Calculated properties

With r2SCAN+SOC, we obtain for the (100) surface of Ti2Pt (I4/mmm) (6.3 Å film) a density of states N(E) averaged over approximately E_F ± 0.2 eV of 0.924 states/eV per atom. Calculations on the (010) surface plane of Ni5Si2 (Cccm) (11.0 Å film) with r2SCAN+rVV10 yield a density of states N(E) averaged over approximately E_F ± 0.2 eV of 0.657 states/eV per atom. Calculations on the (11-20) surface plane of HfZrN2 (P-6m2) (4.7 Å film) with PBEsol yield a density of states N(E) averaged over approximately E_F ± 0.2 eV of 0.659 states/eV per atom. With HSE06, we obtain for the (110) surface plane of SrCaAuAl (Amm2) (7.8 Å film) a density of states N(E) averaged over approximately E_F ± 0.2 eV of 0.496 states/eV per atom. Calculations on a slab cut parallel to the (110) plane of Mg2Sc3Ni2 (about 11 Å thick (on the ordered crystal's own axes), with In for the outermost Mg) with PBEsol yield a density of states N(E) averaged over approximately E_F ± 0.2 eV of 1.012 states/eV per atom, a spin polarization around the Fermi energy of 2.31 % and a largest local spin magnetic moment μ_spin of 0.145 μ_B. With HISS, we obtain for the (11-20) surface plane of ScZrPSe (R3m) (5.5 Å film) a density of states N(E) averaged over approximately E_F ± 0.2 eV of 0.481 states/eV per atom. With r2SCAN, we obtain for the (110) surface plane of V4MoIr5 (P4/mmm) (5.8 Å film) a density of states N(E) averaged over approximately E_F ± 0.2 eV of 1.101 states/eV per atom. Calculations on the (11-20) surface plane of TiRu3Al2 (P-3m1) (8.5 Å film) with AM05 yield a density of states N(E) averaged over approximately E_F ± 0.2 eV of 0.734 states/eV per atom. Calculations on a sheet of tolbachite (CuCl2) (C2/m) (5 layers) with rev-vdW-DF2 yield a density of states N(E) averaged over approximately E_F ± 0.2 eV of 0.416 states/eV per atom, a spin polarization around the Fermi energy of -11.51 % and a largest local spin magnetic moment μ_spin of 0.461 μ_B. With PBEsol, we obtain for a slab cut parallel to the (001) plane of Pd4Au3 (about 10 Å thick ({110} on the underlying cubic axes), with Ni for the outermost Pd) a density of states N(E) averaged over approximately E_F ± 0.2 eV of 1.384 states/eV per atom, a spin polarization around the Fermi energy of -70.54 % and a largest local spin magnetic moment μ_spin of 0.705 μ_B. Calculations on the (100) surface plane of CaPdAgSi2 (I-4m2) (10.5 Å film) with PBEsol yield a density of states N(E) averaged over approximately E_F ± 0.2 eV of 0.522 states/eV per atom. With OFR2, we obtain for Ta5Pd (P4/mmm) a density of states N(E) averaged over approximately E_F ± 0.2 eV of 0.974 states/eV per atom. With HSEsol, we obtain for the (100) surface plane of Ti3MoN2 (C2/m) (8.5 Å film) a density of states N(E) averaged over approximately E_F ± 0.2 eV of 0.353 states/eV per atom. Calculations on the (001) surface plane of Pd2Ni (I4/mmm) (16.3 Å film) with WC yield a density of states N(E) averaged over approximately E_F ± 0.2 eV of 1.486 states/eV per atom, a spin polarization around the Fermi energy of -66.55 % and a largest local spin magnetic moment μ_spin of 0.895 μ_B. Calculations on the (100) surface plane of CaPd4In2 (P42/mnm) (11.7 Å film) with r2SCAN+rVV10 yield a density of states N(E) averaged over approximately E_F ± 0.2 eV of 0.382 states/eV per atom. Calculations on the (110) surface plane of Ru3RhAl4 (P4/mmm) (6.3 Å film) with HSE06 yield a density of states N(E) averaged over approximately E_F ± 0.2 eV of 0.315 states/eV per atom. With v2-sregTM, we obtain for the (110) surface plane of CaZrIr2 (P4/mmm) (4.5 Å film) a density of states N(E) averaged over approximately E_F ± 0.2 eV of 0.591 states/eV per atom. With HSE06, we obtain for the (001) surface plane of Pd2AuCu2 (C2/m) (8.6 Å film) a density of states N(E) averaged over approximately E_F ± 0.2 eV of 0.255 states/eV per atom. With HSE06, we obtain for the (100) surface plane of PdAg3 (Pmmn) (9.3 Å film) a density of states N(E) averaged over approximately E_F ± 0.2 eV of 0.240 states/eV per atom. Calculations on TaAu5 (Amm2) with LDA yield a density of states N(E) averaged over approximately E_F ± 0.2 eV of 0.435 states/eV per atom. Calculations on a slab cut parallel to the (100) plane of Hf3Al2 (about 11 Å thick) with PBEsol yield a density of states N(E) averaged over approximately E_F ± 0.2 eV of 1.121 states/eV per atom. With PBEsol, we obtain for the (100) surface plane of MnCoZn2 (I4/mmm) (7.3 Å film) a density of states N(E) averaged over approximately E_F ± 0.2 eV of 0.462 states/eV per atom, a spin polarization around the Fermi energy of -20.99 % and a largest local spin magnetic moment μ_spin of 3.551 μ_B. With HSE12, we obtain for the (10-10) surface of Sc3Pd2Cu (P-3m1) (11.9 Å film) a density of states N(E) averaged over approximately E_F ± 0.2 eV of 0.499 states/eV per atom. Calculations on the (11-20) surface plane of ZrTiAs2 (R3m) (3.7 Å film) with PBEsol yield a density of states N(E) averaged over approximately E_F ± 0.2 eV of 0.803 states/eV per atom. Calculations on the (10-10) surface of IrZnGa (P-62m) (20.5 Å film) with r2SCAN+SOC yield a density of states N(E) averaged over approximately E_F ± 0.2 eV of 0.382 states/eV per atom. With r2SCAN, we obtain for the (10-10) surface plane of Y3PTe2 (P-3m1) (3.6 Å film) (remark: doubtful) a density of states N(E) averaged over approximately E_F ± 0.2 eV of 0.632 states/eV per atom. Calculations on PtPd5 (P-6m2) with TM yield a density of states N(E) averaged over approximately E_F ± 0.2 eV of 2.213 states/eV per atom. Calculations on the (110) surface plane of Sc3ZnN (Cmcm) (6.3 Å film) with r2SCAN yield a density of states N(E) averaged over approximately E_F ± 0.2 eV of 0.834 states/eV per atom. Calculations on the (100) surface plane of Ti2PdNi2 (P4/mbm) (6.7 Å film) with AM05 yield a density of states N(E) averaged over approximately E_F ± 0.2 eV of 1.027 states/eV per atom. Calculations on AgNbSe3 (Cmcm) with PBEsol yield a density of states N(E) averaged over approximately E_F ± 0.2 eV of 0.144 states/eV per atom, a Voigt–Reuss–Hill shear modulus of 31.54 GPa, an E_VRH of 83.68 GPa, an isotropic Poisson ratio (VRH) of 0.327, a longitudinal sound speed in the polycrystalline material of 4.153 km s⁻¹ and a polycrystalline shear wave velocity of 2.107 km s⁻¹. Calculations on the (110) surface of ScW (P4/nmm) (9.1 Å film) with HSE06 yield a density of states N(E) averaged over approximately E_F ± 0.2 eV of 0.624 states/eV per atom. Calculations on the (010) surface plane of Ca5LaN4 (C2/m) (7.2 Å film) with r2SCAN+SOC yield a density of states N(E) averaged over approximately E_F ± 0.2 eV of 0.277 states/eV per atom.